PbSb2O6 in P-31m, partner: Ag(001), face: (1 1 0); r²SCAN+rVV10; W_ad on Ag(001) (r²SCAN+rVV10): 1.11 J m⁻²; r2SCAN+rVV10 wetting ratio with Ag(001): 0.43; excess energy per unit area of the interface with silver (001) at the r²SCAN+rVV10 level: 1.46 J m⁻²
calcium pyroantimonate in Imma, partner: Ag(001); r²SCAN+rVV10; W_ad on Ag(001) (r²SCAN+rVV10): 0.80 J m⁻²; r2SCAN+rVV10 wetting ratio with Ag(001): 0.31; excess energy per unit area of the interface with silver (001) at the r²SCAN+rVV10 level: 2.15 J m⁻²
boron subphosphide in R-3m, partner: Ag(001); r²SCAN+rVV10; W_ad on Ag(001) (r²SCAN+rVV10): 2.63 J m⁻²; r2SCAN+rVV10 wetting ratio with Ag(001): 1.03; excess energy per unit area of the interface with silver (001) at the r²SCAN+rVV10 level: 2.19 J m⁻²
TaGaZn2N4 in I-42m, partner: Ag(001); r²SCAN+rVV10; W_ad on Ag(001) (r²SCAN+rVV10): 1.31 J m⁻²; r2SCAN+rVV10 wetting ratio with Ag(001): 0.51; excess energy per unit area of the interface with silver (001) at the r²SCAN+rVV10 level: 2.14 J m⁻²
Ge2Si2O7 in C2/c; r²SCAN+rVV10; W_ad on Ag(001) (r²SCAN+rVV10): 2.05 J m⁻²; excess energy per unit area of the interface with silver (001) at the r²SCAN+rVV10 level: 0.69 J m⁻²; r2SCAN+rVV10 wetting ratio with Ag(001): 0.80